Computed values

compound & symmetry & system & functional & remark & result \\
\hline
TiAg$_{5}$ & P-62m, No. 189 & on the lattice of ScAg5 & r2SCAN & - & mean NN distance 2.893 angstrom; average Ti-site bond length (12 nearest neighbors) 2.925 angstrom \\
Y$_{4}$HfRu & P4/mmm, No. 123 & - & HSE06 & without LO-TO splitting & highest phonon wavenumber at q = 0 (without LO–TO splitting) 195 cm⁻¹ \\
MgRh$_{2}$ & Fd-3m, No. 227 & - & r2SCAN & - & lattice parameter a 7.238 angstrom; mass density 8.060 g cm⁻³; mean NN distance 2.706 angstrom \\
Li$_{2}$MgGeTe$_{4}$ & I-4, No. 82 & - & optB86b-vdW & - & computed direct band gap 1.343 eV \\
BaSrZn$_{2}$SiGa & P3m1, No. 156 & - & WC & - & atomic volume 25.1 Å3/atom \\
Sr$_{2}$Ir$_{3}$Rh & R-3m, No. 166 & - & HISS & - & DOS within ~0.2 eV of E$_{F}$ 0.519 states/eV per atom \\
ordered Cd$_{0.6}$Hg$_{0.4}$S$_{0.8}$Te$_{0.2}$ & Imm2, No. 44 & - & N12 & - & minimum optical phonon frequency ω$_{min}$ at the Γ point (imaginary modes negative) 27.08 cm⁻¹ \\
Ba$_{3}$In$_{2}$As$_{3}$P & C2, No. 5 & - & PBEsol & doubtful & average high-frequency dielectric constant 11.13; directionally averaged long-wavelength refractive index 3.336 \\
ordered Ba$_{0.5}$Sr$_{0.5}$CaOTe & P3m1, No. 156 & +2.4% biaxial strain in the (0001) plane & r2SCAN+D4 & - & atomic volume 30.0 Å3/atom \\
antifluorite Li$_{2}$O & - & +2.25% shear strain between [001] and [110] & DSH & - & computed direct band gap 9.313 eV \\
CrB-type YGe & - & -1.2% uniaxial strain along [100] & PBEsol & - & DOS within ~0.2 eV of E$_{F}$ 0.510 states/eV per atom; avg. Fermi velocity v$_{F}$ 4.513 10⁵ m/s; strain energy 1.248 meV/atom; uniaxial stress σ (positive in tension) -1.472 GPa \\
rock-salt SrS & Fm-3m & +1.6% uniaxial strain along [111], other dimensions held & PBEsol & - & strain energy 1.796 meV/atom; uniaxial stress σ (positive in tension) 1.394 GPa \\